Relaxed structures from a DFT study of the reaction MoOCl4* → MoCl4* + O* on Mo(110) precovered with 10.7 CO per nm²

They can include metastable forms and reference structures, such as a clean host or a free molecule. Learned potentials proposed many of the starting structures, and made any amorphous part.

A slab (C12Mo64O12), relaxed in rev-vdW-DF2 with the first 32 atoms held:
88
Lattice="10.9074 0 0 -3.6358 10.2836 0 0 0 25" pbc="T T F"
Mo 0 0 6
Mo 2.727 0 6
Mo 5.454 0 6
Mo 8.181 0 6
Mo -0.909 2.571 6
Mo 1.818 2.571 6
Mo 4.545 2.571 6
Mo 7.272 2.571 6
Mo -1.818 5.142 6
Mo 0.909 5.142 6
Mo 3.636 5.142 6
Mo 6.363 5.142 6
Mo -2.727 7.713 6
Mo 0 7.713 6
Mo 2.727 7.713 6
Mo 5.454 7.713 6
Mo 0.909 1.285 8.226
Mo 3.636 1.285 8.226
Mo 6.363 1.285 8.226
Mo 9.089 1.285 8.226
Mo 0 3.856 8.226
Mo 2.727 3.856 8.226
Mo 5.454 3.856 8.226
Mo 8.181 3.856 8.226
Mo -0.909 6.427 8.226
Mo 1.818 6.427 8.226
Mo 4.545 6.427 8.226
Mo 7.272 6.427 8.226
Mo -1.818 8.998 8.226
Mo 0.909 8.998 8.226
Mo 3.636 8.998 8.226
Mo 6.363 8.998 8.226
Mo 2.728 -0.001 10.448
Mo 1.843 2.572 10.419
Mo 4.545 2.582 10.448
Mo 3.651 5.166 10.417
Mo 6.363 5.166 10.436
Mo -2.715 7.705 10.45
Mo 8.172 0.025 10.472
Mo -0.897 2.553 10.472
Mo 7.261 2.579 10.462
Mo 0.889 5.121 10.47
Mo 9.067 5.125 10.463
Mo -0.014 7.703 10.463
Mo 2.713 7.714 10.452
Mo 5.469 7.737 10.472
Mo -3.623 10.268 10.465
Mo 1.802 10.282 10.462
Mo 9.082 1.28 12.621
Mo -0.019 3.799 12.606
Mo 8.175 3.818 12.584
Mo 6.366 8.983 12.616
Mo 0.858 1.208 12.675
Mo 3.588 1.232 12.701
Mo 6.355 1.317 12.706
Mo 2.663 3.764 12.683
Mo 5.387 3.809 12.666
Mo -0.912 6.382 12.7
Mo 1.827 6.397 12.69
Mo 4.54 6.404 12.691
Mo 7.255 6.384 12.706
Mo -1.869 8.94 12.709
Mo 0.893 8.992 12.71
Mo 3.627 9.008 12.686
C 8.109 5.476 14.314
C -0.027 5.664 14.381
C 2.762 5.813 14.417
C 5.489 5.957 14.446
C 4.637 8.643 14.399
C 0.171 0.606 14.491
C 7.333 1.028 14.459
C 2.164 2.961 14.49
C 1.671 8.46 14.514
C 3.862 0.586 14.613
C 5.448 3.137 14.594
C -1.555 8.335 14.635
O 8.3 4.957 15.353
O 0.148 5.317 15.485
O 5.043 8.593 15.494
O -0.115 0.373 15.596
O 7.741 1.031 15.552
O 1.974 2.774 15.624
O 2.929 5.641 15.56
O 5.66 5.87 15.596
O 5.434 2.976 15.74
O 1.872 8.326 15.653
O 3.892 0.438 15.761
O -1.476 8.137 15.773
